r2SCAN+rVV10 predicts that tetragonal FrCmTe$_{4}$ (P4/nbm, #125) has a shortest Te–Te distance of 2.80 Å, a shortest Cm–Te bond length of 3.24 Å and a minimum francium–tellurium bond distance d$_{min}$ of 3.98 Å.
r2SCAN predicts that NbPSe (Immm) has a worst-axis resistivity scaling figure of merit ρ$_{0}$ × λ of 40.2 ×10⁻¹⁶ Ω m².
r2SCAN+U gives CrUO4 (Pbcn) a V$_{zz}$ at the Cr nucleus of -0.76 ×10²¹ V/m², a η$_{Q}$(Cr) of 0.27, a magnitude of e²qQ/h at the Cr site of 2.74 MHz and a max. NQR freq. (Cr) of 1.39 MHz.
r2SCAN predicts that hexagonal ScNi$_{2}$Sn (P6$_{3}$/mmc, #194) has a Sc 3d electron count per atom (filled states) of 2.0, a centre of gravity of the occupied Sc 3d states with respect to the Fermi energy of -2.46 eV, a Ni 3d electron count per atom (filled states) of 8.9, a centre of gravity of the occupied Ni 3d states with respect to the Fermi energy of -1.94 eV, a Sn 5s electron count per atom (filled states) of 1.4 and a centre of gravity of the occupied Sn 5s states with respect to the Fermi energy of -8.47 eV.
r2SCAN gives CrCo5Al4 (P4/mmm) a shear modulus of 124 GPa, a Young's modulus of 307 GPa, a Poisson's ratio (μ) of 0.24, a crystallographic density D$_{x}$ of 6.64 g cm⁻³, a modulus of hydrostatic compression of 197 GPa and a universal anisotropic index of 0.69.
r2SCAN gives TaNb2Ge (I-4) an interband imaginary permittivity ε″ at 3 eV of 18 and an interband imaginary permittivity ε″ at 5 eV of 12.
r2SCAN predicts that La2MgPd4Sb3 (P-4m2) has a bulk modulus B of 96 GPa.
r2SCAN predicts that tetragonal CoPd$_{9}$Au$_{2}$ (P4/mmm, #123) has a V/N of 15 Å^3/atom.
r2SCAN gives trigonal SrCu$_{2}$GeS$_{4}$ (P3$_{2}$21, #154) a splitting of the top two valence bands of 0.00 eV.
r2SCAN gives tetragonal SrCu$_{3}$Ge (P4/nmm, #129) a L* value of 83, an a* value of -3, a colour coordinate b* of 8 and a C*$_{ab}$ of 8.
r2SCAN gives orthorhombic Zr$_{2}$Ag$_{3}$In$_{3}$ (Pmmm, #47) a D(E$_{F}$) of 0.58 per eV per atom.
r2SCAN predicts that monoclinic Hf$_{2}$TiSe$_{4}$ (C2/m, #12) has an elastic tensor component C$_{44}$ of 58.7 GPa, an elastic tensor component C$_{55}$ of 48.4 GPa, an elastic tensor component C$_{66}$ of 50.5 GPa, an elastic tensor component C$_{15}$ of -18.4 GPa, an elastic tensor component C$_{25}$ of 12.0 GPa and an elastic tensor component C$_{35}$ of 13.6 GPa.